According to r2SCAN meta-GGA, an O atom (bonded to 1 In, 1 Ga and 1 Zn; 3.03 Å from the defect) at an O vacancy holding two H (charge 0; as two H on metals; the missing O was bonded to 2 Ga and 1 Zn; nearest metals Ga at 1.7 Å, Ga at 1.9 Å, Zn at 2.0 Å, Zn at 3.8 Å and In at 3.9 Å) in glassy InGaZnO4 (remark: not checked against measurements; a learned potential made the glass; with the core hole its sign may differ) has an O 1s binding energy shift without final-state effects, relative to the O average in the defect-free film of -0.26 eV and an initial-state O 1s core-level binding energy shift relative to the same atom in the defect-free structure of 0.02 eV.